Within rev-vdW-DF2//r2SCAN+rVV10, SnCl$_4$ on amorphous Al$_2$O$_3$ with 7.2 OH/nm² (coverage 0.90 per nm², intact) (remark: not checked against measurements; one small patch, and a learned potential made the glass; the surface is metastable, as it has a lower form) is found to have an adsorbate binding energy E$_b$ (more negative = stronger binding) of -1.24 eV. Within harmonic transition-state theory on optB88-vdW//rev-vdW-DF2, *AlHCl2 → *AlCl2 + *H on the Al/Co-terminated CoAl(110) facet (remark: the same calculation in rev-vdW-DF2 missed its lab check on barriers) is found to have a log10 of the backward rate constant in site⁻¹ s⁻¹ at 300 °C and unit coverages of 12.1 and a log10 of the reaction probability per gas-surface collision at 300 °C of 0.0.